{"compound": "triclinic Eu4B2O9", "space_group": "P-1", "system": "U: 5, valence: 3", "method": "r2SCAN+U, with Eu³⁺ and U = 5 eV", "position of the highest occupied 4f level (r2SCAN+U) [eV]": -3.4, "energy position of the first unoccupied 4f state from r²SCAN+U [eV]": 2.4}
{"compound": "tetragonal Eu4H3Cl5", "space_group": "P-42m", "system": "U: 5, valence: 2", "method": "r2SCAN+U, with Eu²⁺ and U = 5 eV", "position of the highest occupied 4f level (r2SCAN+U) [eV]": 0.8, "energy position of the first unoccupied 4f state from r²SCAN+U [eV]": 11.2}
{"compound": "LiEuSb", "space_group": "Pnma", "system": "U: 5, valence: 2", "method": "r2SCAN+U, with Eu²⁺ and U = 5 eV", "position of the highest occupied 4f level (r2SCAN+U) [eV]": -1.8, "energy position of the first unoccupied 4f state from r²SCAN+U [eV]": 8.5}
{"compound": "monoclinic Li2EuYO4", "space_group": "P21", "system": "U: 5, valence: 3", "method": "r2SCAN+U, with Eu³⁺ and U = 5 eV", "position of the highest occupied 4f level (r2SCAN+U) [eV]": -3.3, "energy position of the first unoccupied 4f state from r²SCAN+U [eV]": 2.6}